monoclinic zirconium(IV) oxide, O vacancy (VO), charge -1, spin 1/2, on the O site with 4 Zr at a mean 2.21 Å, about C1 symmetry, nucleus: Zr with 6 O at 2.10 to 2.29 Å, with the most spin
functional: PBEsol on HSE06 geometries
remark: not checked against measurements
quadrupole coupling eQVzz/h of ⁹¹Zr: -26.6 MHz

HfZrO4 in Pc, interstitial H, polar orthorhombic phase, Hf and Zr in alternate (001) planes, charge 0, spin 1/2, about C1 symmetry, nucleus: Zr with 7 O at 2.10 to 2.29 Å and 1 H at 2.56 Å, with the most spin
functional: r²SCAN on HSE06 geometries
remark: not checked against measurements; this charge is never the stable one
quadrupole coupling eQVzz/h of ⁹¹Zr: 27.0 MHz